First-principles data

1. unsupported 8-cation-layer Hf0.5Zr0.5O2 (-111) slab cleaved from the monoclinic P21/c phase, Hf and Zr in alternate planes, with 4 H2O taken up on each face per 44 Å² cell: r2SCAN+rVV10 (remark: not checked against measurements; some molecules are loosely bound and turn easily; sensitive to the arrangement of H; the k-mesh can miss a band edge) ionisation energy (face with the higher vacuum level) 5.59 eV, ionisation energy (face with the lower vacuum level) 5.54 eV, electron affinity (face with the higher vacuum level) 1.28 eV, electron affinity (face with the lower vacuum level) 1.23 eV, calculated band gap (counting any surface states) 4.31 eV
2. unsupported 6-cation-layer ZrO2 (001) slab cleaved from the monoclinic P21/c phase, with 1 × (O added as a peroxide) on each face per 27 Å² cell: r2SCAN+rVV10 (remark: the same calculation in HSE06 missed its lab check; the k-mesh can miss a band edge) ionisation energy (from the bulk band edge, mean of both faces) 7.55 eV
3. unsupported 2-cation-layer HfO2 (-111) slab cleaved from the monoclinic P21/c phase, bare: r2SCAN+rVV10 (remark: the same calculation in HSE06 missed its lab check; the k-mesh can miss a band edge) ionisation energy (from the bulk band edge, mean of both faces) 7.09 eV
4. freestanding (111)-oriented brookite (Pbca) TiO2 film 3 cation layers thick, indexed on a 9.2 × 5.4 × 5.1 Å cell, bare: r2SCAN+rVV10 (remark: not checked against measurements; the k-mesh can miss a band edge) ionisation energy (mean of both faces) 7.60 eV, electron affinity (mean of both faces) 4.62 eV, calculated band gap (counting any surface states) 2.98 eV